Computed values

Ru on the Al sublattice at the Σ5 (310)[001] symmetric tilt GB of θ-phase CuAl₂, solute coverage of one atom per 0.91 nm²; DFT (PBEsol) (remark: not checked against measurements); ΔE_seg for the lowest-energy segregation site, bulk CuAl₂ substitutional reference (negative = attractive) -0.71 eV